Calculated properties

At the r2SCAN+rVV10 level, the etch step *Ga + *PH2 + HBr(g) → *Ga-Br + PH3(g) (HBr turning PH2 into PH3; once the site has reacted with 2 HBr) on bare GaP(110) (1.25 nm² cell) shows a change in zero-point energy on adsorption, before reaction of 0.03 eV and a ΔE_ZPE for the reaction, from isolated reactants to isolated products of 0.00 eV.
At the r2SCAN+rVV10 level, ZrCl₄ adsorbate on Si(111) with a complete Si–F termination layer (coverage 0.87 per nm², reacted: split into ZrFCl3 (with F from the surface, on F) and Cl (on Si), 1 Zr-Cl bond opened) (remark: not checked against measurements; an idealized termination; other products may be lower) shows a reactive adsorption energy from the gas (negative if exothermic) of -0.50 eV.
According to LAK on r2SCAN geometries, an O atom (bonded to 1 Ga and 2 Zn at 1.81 to 1.99 Å) in a-GaZnO (Ga:Zn = 1:5) (pristine, quenched model 7) (remark: such values missed their lab check; a learned potential made the glass) has a nuclear quadrupole coupling constant C_Q of ¹⁷O of 3.67 MHz.
At the rev-vdW-DF2 level, an ordered monolayer of the carboxylic acid C7H5F9O2 (R-COOH → RCOO* + ½ H2, R = 1H,1H,2H,2H-perfluorohexyl) on bare Au(111) substrate (grafting density 2.29 molecules/nm², 1 per simulation cell) (remark: this kind of calculation missed its lab check; such changes were mostly too negative; without the herringbone reconstruction) shows a coating-induced work function change of 0.58 eV.